DFT results

At the LDA level, Sn4Ge3Si5 [Cm, monoclinic] (+1% equibiaxial strain in (010)) shows a longest Si bond length in the first coordination shell of 2.635 Å and an out-of-plane strain ε⊥ for the (010) orientation of -0.519 %.
At the PBEsol level, SnSiO4 [P21] (+2% biaxial strain in the (001) plane) shows a longest Si bond length in the first coordination shell of 1.641 Å and an out-of-plane strain ε⊥ for the (001) orientation of -1.123 %.
At the PBE level, ordered HfNiGe0.5Si1.5 [Pm, monoclinic] (uniaxial strain ε = -1% along [100]) shows a longest Si bond length in the first coordination shell of 2.369 Å and a mean transverse strain ε_trans of 0.357 %.
According to PBEsol, SnSi3C2Ge2 [Amm2] has a longest Si bond length in the first coordination shell of 2.035 Å.